Simulation summary

optB88-vdW//rev-vdW-DF2 gives decomposition of adsorbed Mo(CO)6 to adsorbed Mo(CO)5 and adsorbed CO on Mo(321) with 10.8 preadsorbed H atoms per nm² (supercell area of 1.67 nm²) (remark: the same calculation in rev-vdW-DF2 missed its lab check on clean surfaces' barriers; it may split as it lands; the saddle has no imaginary mode on a rigid slab) an activation barrier from the adsorbed reactant of 0.05 eV.
RPBE//rev-vdW-DF2 predicts that the reaction N2H4* → 2 NH2* on Ru(0001) precovered with 2.9 tmm per nm² (1.02 nm² cell, tmm: trimethylenemethane) (remark: the reactant is unbound in this method, so this means little) has an activation barrier from the adsorbed reactant of 0.42 eV.
r2SCAN+rVV10//rev-vdW-DF2 predicts that MoO2Cl2(ads) → MoO2Cl(ads) + Cl(ads) on Si-terminated Mo3Si(110), CH3-precovered at 7.4 nm⁻² (supercell area of 1.35 nm²) (remark: the same calculation in rev-vdW-DF2 missed its lab check on clean surfaces' barriers; the surface itself rearranges; the layer rearranges into a higher form than its reference, and a lower one may exist; the layer has a lower arrangement that the search missed; the saddle has no imaginary mode on a rigid slab) has an activation barrier from the adsorbed reactant of 0.84 eV.
r2SCAN+rVV10//rev-vdW-DF2 predicts that the reaction Ni(Me-amd)* → Ni(CH3NC(CH3)NCH2)* + H* on Ni/Si-terminated NiSi(010) (axes b < a < c) (Me-amd: N,N'-dimethylacetamidinate) (remark: the same calculation in rev-vdW-DF2 missed its lab check) has an activation barrier from the adsorbed reactant of 1.28 eV.
optB88-vdW//rev-vdW-DF2 predicts that dissociation of adsorbed cyclo[CH2CHCHCHCHCHCHCH] into adsorbed cyclo[CHCHCHCHCHCHCHCH] and adsorbed H on the Al/Cu-terminated η2-CuAl(001) slab (axis convention b < c < a) (remark: the same calculation in rev-vdW-DF2 missed its lab check) has an activation barrier from the adsorbed reactant of 0.97 eV.
rev-vdW-DF2 gives decomposition of adsorbed RhCl(CO)2 to adsorbed RhCl(CO) and adsorbed CO on Rh(111) with 11.9 preadsorbed Al atoms per nm² (supercell area of 1.01 nm²) (remark: this method missed its lab check on clean surfaces' barriers; a bond is so stretched that an adsorbate may be little more than its pieces; an adsorbed state may be short-lived; it may split as it lands; the search may have missed a lower arrangement of the layer) an activation barrier from the adsorbed reactant of 0.70 eV.
RPBE//rev-vdW-DF2 predicts that the reaction SiH(CH3)3* → Si(CH3)3* + H* on Ir(111) precovered with 3.1 acac per nm² (1.61 nm² cell, acac: acetylacetonate) (remark: the layer has a lower arrangement that the search missed; the barrier may be too high, as the path starts above the reactants' lowest state; the layer rearranges into a higher form than its reference, and a lower one may exist; the search may have missed a lower arrangement of the layer; the reactant is unbound in this method, so this means little) has an activation barrier from the adsorbed reactant of 3.13 eV.
rev-vdW-DF2 predicts that the reaction MoH2(Cp)* → MoH(Cp)* + H* on Mo/Si-terminated tetragonal MoSi2(110) (remark: this method missed its lab check) has an activation barrier from the adsorbed reactant of 0.37 eV.